Calculated properties

Q: What does rev-vdW-DF2//r2SCAN+rVV10 give for the etch step (*Ge)(*GeF)GeF2 + H2O(g) → (*Ge)GeF2(OH) + *GeHF (H2O breaking the Ge-Ge chain bond; once the site has reacted with 1 F2) on F-terminated Ge(110) (one F per surface Ge atom) (lateral cell size: 1.36 nm²) (remark: r2SCAN+rVV10 missed its lab check on barriers)?
A: The barrier height ΔE‡ above the adsorbed pre-reaction complex is 0.98 eV, the TS energy relative to isolated reactants is 0.30 eV and the reverse barrier is 0.61 eV.